DFT results

melilite-type Ca2BeSi2O7 / r2SCAN, under hydrostatic pressure / B (hydrostatic compression): 117 GPa
MgGeTeO6 (P42nm) / r2SCAN, under hydrostatic pressure / B (hydrostatic compression): 196 GPa